Computed values

compound  space group  system  method  result
Pb6S2TeSe3  C2  -  r2SCAN meta-GGA  energy of formation -0.63 eV/atom
MoTi2  I4/mmm, no. 139  Hf replacing Ti, sublattice concentration 1/18  r2SCAN+SOC  density of states within about 0.4 eV of the Fermi level 1.345 states/eV per atom
KTlCl4  I41/a  -  HSE06 hybrid DFT  theoretical band gap 3.87 eV
Sc4CS3  Cmmm, no. 65  -  WC  density of states within about 0.4 eV of the Fermi level 0.333 states/eV per atom